Ba3MgC4N8 [R-3m] by DFT-HSE06 (remark: doubtful: the cell and its end members may not have kept one structure) => MgCN2–BaCN2 mixing energy (R-3m endmembers as reference) 82.50 meV atom⁻¹